amorphous InGaZnO4, O atom (bonded to 2 In and 1 Ga; to 3 In and 1 Ga without the defect; 3.47 Å from the defect) at interstitial H (charge -1; as a hydroxyl; nearest metals Ga at 2.4 Å, Ga at 2.6 Å, Zn at 2.9 Å, In at 2.9 Å and Zn at 3.0 Å) / LAK on r2SCAN geometries (remark: such values missed their lab check; a learned potential made the glass; it may ionize in a larger cell; metals trap two of the electrons, and in HSE06 such forms are almost never as stable as charge +1; includes a lasting rearrangement of the glass) / ¹⁷O NMR quadrupolar coupling parameter C_Q 4.11 MHz